Ruddlesden-Popper Sr₄Fe₃O₁₀; r²SCAN+U; ratio of absorption cross-section to particle volume for a small sphere suspended in water at wavelengths of 400 to 700 nm: 14 μm²/μm³; ratio of absorption cross-section to particle volume for a small sphere suspended in water at wavelengths of 700 to 1350 nm: 15 μm²/μm³
BiAlCrO₆ [No. 102]; r2SCAN; heat of formation: -1.95 eV atom⁻¹
C₁₀H₁₇IO₅ [No. 4]; r²SCAN+rVV10; energy above the convex hull: 207 meV per atom; cohesion energy: 4.37 eV atom⁻¹; ρ_calc: 1.89 g/cm3; ΔEf with SOC: -0.353 eV atom⁻¹
Sc₂Fe₂In [No. 12]; r2SCAN; average interband ε₂ between 800 and 2500 nm: 33